transition-state theory on optB88-vdW//r2SCAN+rVV10 run on clean (0001) facet of Ru, reaction RuO4 → RuO3* + O* at a full inhibitor layer of ethanethiol (bound by EtSH → C2H5S* + ½ H2; 6.3 per nm²), less one molecule per cell,, surface cell area 1.57 nm², p = 10 Pa (remark: not checked against measurements; an unconfirmed saddle; its electronic state is in doubt; the inhibitors move aside, over an unknown barrier; with estimated vibrations) finished: Arrhenius E_a of the reaction from the adsorbed state at 250 °C = 0.41 eV, decadic logarithm of the rate coefficient in s⁻¹ for reaction out of the adsorbed state at 250 °C = 9.3
PBE0-D3(BJ)//ωB97X-D3(BJ) run on gaseous SeCl3, name: selenium trichloride (remark: not checked against measurements) finished: vertical IE = 9.50 eV, adiabatic ionization energy = 8.15 eV, vertical electron affinity = 2.89 eV, vertical detachment energy (VDE) of the anion = 4.08 eV
PBEsol run on layered hexagonal (held flat) GaN with Gd on 33.3% of the cation sites, stress-free, one quasi-random Ga32Gd16N48 cell (remark: not checked against measurements) finished: a = 3.557 Å, lattice constant c = 4.858 Å
r2SCAN+rVV10 run on a-Ga2O3, reaction Ga-O + H2O → Ga-OH + H-O of one molecule with one Ga-O bond, one site chosen for a low-lying transition state, bond length 1.89 Å, 5 O on the attacked Ga, 3 Ga on the leaving O at 103° and 118° to the bond, molecule alongside prior to reaction (remark: a learned potential made the glass; other bonds change too) finished: net Bader charge of the gallium atom under attack = 1.96 e, net atomic charge of the leaving O from Bader analysis = -1.26 e, q_Bader(O of the molecule) = -1.31 e, Bader charge on the transferred H atom = 0.66 e
rev-vdW-DF2 run on single Ir-for-Al substitution 4.9 Å under the mixed Al–Sc termination of Al3Sc(111) (remark: this method missed its lab check on pure metals) finished: Ir-for-Al substitution energy vs. solid iridium and aluminum = -0.91 eV
ωB97M-V/SMD//B3LYP-D4 run on SiON wet-etch step in which F⁻ cleaves the Si-O bond of the model cluster Si(NH2)(OH)2-OSiH3 in water, 1 M etchant, 3 more waters treated explicitly, associative channel (remark: this method missed its lab check) finished: reactant-complex free energy at 25 °C, referenced to the free reactants = 17.5 kJ/mol, Gibbs free energy change at 25 °C from the separated reactants to transition state 1 (Si-F bond-forming step) = 35.4 kJ/mol, free energy of the adduct intermediate relative to the isolated reactants at 25 °C = 24.8 kJ/mol, relative free energy of TS2 at 25 °C (Si-O cleavage, separated reactants taken as zero) = 61.0 kJ/mol, ΔG_PC relative to isolated reactants (T = 25 °C) = 12.1 kJ/mol
r2SCAN+rVV10 run on orthorhombic antipolar HfO2 (space group No. 61, Pbca) containing boron on 12.5% of its cation sites and charge-balancing oxygen vacancies on 3.12% of its O sites, unstressed, disorder represented by a single Hf28B4O62 quasirandom cell (remark: not checked against measurements) finished: short lattice constant of the pseudocubic cell = 5.003 Å, intermediate pseudocubic lattice parameter = 5.063 Å, largest of the three pseudocubic cell lengths = 5.186 Å
r2SCAN+rVV10 run on amorphous Al2O3 film surface with an areal OH density of 7.2/nm², MoO2Br2 adsorbed, cell footprint 1.11 nm² (remark: not checked against measurements; includes a surface proton's move; one patch of a glass that a learned potential made; the slab has a lower form) finished: molecular adsorption energy (negative if bound) = -1.74 eV
r2SCAN run on polar orthorhombic (Pca21) Hf0.5Zr0.5O2 with Bi on 18.8% of the cation sites and compensating vacancies on 4.69% of the O sites, stress-free, one quasi-random Hf13Zr13Bi6O61 cell, uniform polarization reversal with the polar and spacer layers swapping roles (remark: the same calculation in r2SCAN+rVV10 missed its lab check; includes an atom's hop to another site; real films switch at far lower fields) finished: intrinsic coercive field from the maximum slope of the switching path, forward = 9.8 MV/cm, E_c (intrinsic, max. path slope, backward) = 4.8 MV/cm
r2SCAN on HSE06 geometries run on 4H-SiC in P63mc, P on Si's site next to a vacancy of Si, 4H polytype, charge -2, spin 1/2, on the hexagonal site of Si and the quasi-cubic site of Si, about C1 symmetry, nucleus: P with 4 C at 1.70 to 1.85 Å, part of the defect, 3.73 Å from the atom with the most spin finished: integrated spin magnetization in the atom's Voronoi volume = 0.000 electrons
RPBE//r2SCAN+rVV10 run on silanol-terminated alpha-cristobalite SiO2 (101) surface, 4.9 OH nm⁻², all single silanols, etch step (*O)2(*S)SiF + HCl(g) → (*O)(*S)SiClF + *OH (HCl breaking the Si-O back bond; S in place of one of the site's O neighbours), simulation cell with a 1.63 nm² cross-section parallel to the surface (remark: not checked against measurements) finished: adsorption energy before reaction (negative if bound) = -0.04 eV, reaction energy with the separated reactants as the zero of energy = 1.16 eV, reaction energy from the separated reactants to the product, at the best site found = 0.57 eV
r2SCAN run on amorphous In-Ga-Zn oxide (In:Ga:Zn = 4:2:3), In atom (bonded to 5 O; to 6 O without the defect; 2.96 Å from the defect) at interstitial H (charge +1; as a hydroxyl; nearest metals Zn at 2.3 Å, Zn at 2.6 Å, Zn at 2.7 Å, In at 2.8 Å and In at 2.8 Å) (remark: not checked against measurements; a learned potential made the glass; without the cell's charged background, about 0.2 eV higher per unit of positive charge; with the core hole its sign may differ) finished: initial-state In 1s core-level binding energy shift relative to the In average in the defect-free film = 0.45 eV, initial-state In 1s core-level binding energy shift relative to the same atom in the defect-free structure = 0.06 eV